MgB2S4 [No. 87] by DFT-HSE06 => a-axis lattice constant 6.875 Å, c lattice constant 5.186 Å, crystallographic density Dx 2.360 g/cm³, mean nearest-neighbor separation 2.014 Å, shortest interatomic distance 1.924 Å